DFT results

With r2SCAN on r2SCAN+rVV10 geometries, we obtain for a surface Mo atom (bonded to 2 H and 10 Mo, and to As of the adsorbate; 0.1 Å above the adsorbate-free surface's top heavy atom) beside reacted AsH3 (split into As (on Mo) and 3 × H (on Mo)) on bare Mo(110) (coverage 0.89 per nm²) (remark: other products may be lower) a ground-state Bader charge of Mo of 0.40 e and a net Bader charge of the core-ionized molybdenum atom, core-hole charge included of -0.06 e.

Calculations on the gas-phase reaction cyclo[CH(CH2CH3)CH2CH2CH2CH2CH2] → cyclo[CH2CH2CH2CH2CH2CH] + C2H5 with a collision-limit estimate on CCSD(T)//PBE0-D3(BJ) with Lindemann falloff (remark: not checked against measurements) yield a common logarithm of an upper bound to k in s⁻¹ at 300 °C, N2 bath gas at 100 Pa of -12.6.

Calculations on the reaction Zr* + 4 F* + Al(CH3)3(g) → ZrF3(CH3)(g) + AlF(CH3)2(g) at the added Zr atom (originally bonded to 6 F) on β-ZrF4(100) bearing one additional ZrF4 unit (surface area of 1.54 nm² per cell) with HSE06-D3(BJ)//r2SCAN+rVV10 (remark: r2SCAN+rVV10 missed its lab check on which materials etch) yield a net reaction energy per atom removed of 1.85 eV.

Calculations on an isolated pair of neutral Zr and Ru atoms (lowest electronic state found, head-on collision, by centre-of-mass energy) with scalar-relativistic r2SCAN (remark: not checked against measurements; r2SCAN's free Zr atom has a configuration that isn't the lowest in CCSD(T)) yield a minimum approach distance at an energy of 1 eV of 1.590 Å, a minimum approach distance at an energy of 3 eV of 1.552 Å, a minimum approach distance at an energy of 10 eV of 1.460 Å, a minimum approach distance at an energy of 30 eV of 1.317 Å, a minimum approach distance at an energy of 100 eV of 1.108 Å and a minimum approach distance at an energy of 300 eV of 0.902 Å.

With HSE06 on r2SCAN geometries (VASP), we obtain for Sn on Si's site at the triple Shockley stacking fault (5,3) on (0001) in SiC (P63mc) (4H polytype, Zhdanov numbers counted towards the Si face, charge 0, relative to its hexagonal site in the bulk) (remark: not checked against measurements) a relative energy of the site in a cubic-stacked layer 0.9 Å from the fault centre towards the anion-terminated face of 0.043 eV and a site energy ΔE in a hexagonal (h) stacking environment, 1.6 Å from the centre of the planar defect towards the cation-terminated face of -0.001 eV.

With HSE06-D3(BJ)//r2SCAN+rVV10 with a CCSD(T) cluster correction, we obtain for the etch step (*Si)Si(OH)3 + H2O(g) → *SiH + Si(OH)4(g) (H2O breaking the last Si-Si back bond; once the site has reacted with 2 H2O) on Si(111) with a single hydrogen atom chemisorbed on each first-layer silicon atom (simulation cell of 1.15 nm²) (remark: r2SCAN+rVV10 missed its lab check on barriers) an E(TS) − E(adsorbed reactants) of 1.51 eV and a relative TS energy (separated reactants = 0) of 1.06 eV.

Calculations on O-vacancy defect near the interface of an amorphous Al2O3 film on amorphous InGaZnO4 (2.4 Å into the amorphous InGaZnO4 from interface 1, total charge 0, reaction: the O vacancy + H2 → 2 H on its cations) with r²SCAN (remark: one path at one site in one model; the H2 is bound to the site; may include a change elsewhere in the stack; the start is hardly a minimum; the reactants have a lower arrangement; only H's modes are counted, with one too many at the saddle; not checked against measurements) yield a forward-barrier shift from zero-point motion with hydrogen of -0.018 eV, a ZPE correction to the forward barrier (D) of -0.013 eV, a ZPVE correction to the reverse reaction barrier with H of 0.019 eV, a change in reverse barrier height due to zero-point energy, D case of 0.013 eV, a zero-point energy contribution to ΔE of reaction, with hydrogen of -0.037 eV and a reaction-energy shift from zero-point motion for ²H of -0.026 eV.

With LDA, we obtain for an antiparallel bilayer of CdBr2 on InSe midway between AbbA BaC and AbbA CbA stacking (site letters run upward, cations lowercase and anions uppercase, layers constrained to equal in-plane lattice constants) (remark: not checked against measurements) a stacking energy relative to AbbA BaC of 15.26 meV per unit cell, a van der Waals gap (distance between facing atomic planes) of 3.124 Å and a Δφ (electrostatic potential in vacuum, above minus below) of 76.1 mV.

With r2SCAN with semicore states, we obtain for a Ga atom (bonded to 4 O at 1.80 to 1.89 Å) in amorphous InGaZnO4 of low density (5.24 g/cm³) (defect-free, quenched sample 5) (remark: such values missed their lab check; a learned potential made the glass) a quadrupole interaction constant C_Q of the ⁷¹Ga nucleus of -16.2 MHz.

Calculations on gaseous Zr(NEtMe) (name: (ethylmethylamido)zirconium) with ωB97M-V without VV10//ωB97X-D3(BJ) (remark: not checked against measurements; a ground state's spin is unsure) yield a mean static electronic polarizability volume α′ of 24.4 Å3.

With rev-vdW-DF2, we obtain for AlH2F on Ru(0001) a ΔZPE of adsorption of 0.04 eV, an adsorbate net charge from Bader charge analysis of 0.51 e, an adsorption-induced work function change at a coverage of one adsorbate per 1.02 nm² of 0.43 eV and a top harmonic vibrational frequency of the adsorbed species of 1715 1/cm.

Calculations on TiO2 (anatase, 8 f.u. cell, 6 Ge in place of Ti) (space group C2/m, single quasi-random configuration, relaxed stress-free cell) with r2SCAN+rVV10 (remark: not checked against measurements) yield a VBM O fraction of 0.98, a normalised weight w_Ti at the conduction band edge of 0.74, a normalised weight w_O at the conduction band edge of 0.16 and a normalised weight w_Ge at the conduction band edge of 0.11.